Simulation summary

LDA on r2SCAN+rVV10 geometries run on unsupported 8-cation-layer ZrO2 (011) slab cleaved from the monoclinic P21/c phase, with 1 H2O taken up on each face per 38 Å² cell (remark: not checked against measurements) finished: energy relative to the bulk monoclinic (P21/c) phase and free H2O at 0 K = 215.0 meV per cation
PBEsol on r2SCAN+rVV10 geometries run on isolated slab with 6 metal-atom layers built from bulk non-polar Pbcn Hf0.5Zr0.5O2 in the (100) orientation, indexed on a 4.9 × 5.7 × 5.2 Å cell, Hf and Zr in alternate planes, with 1 H2O taken up on each face per 30 Å² cell (remark: not checked against measurements) finished: energy relative to the bulk monoclinic (P21/c) phase and free H2O at 0 K = 408.8 meV per cation, energy of the crystal that it was cut from relative to the bulk monoclinic (P21/c) phase = 146.2 meV per cation
one-shot HSE06 on r2SCAN+rVV10 orbitals and geometries run on a free-standing (-111) film of 8 cation layers cut from monoclinic (P21/c) HfO2, with 4 H2O taken up on each face per 44 Å² cell (remark: not checked against measurements) finished: energy relative to the bulk monoclinic (P21/c) phase and free H2O at 0 K = -52.0 meV per cation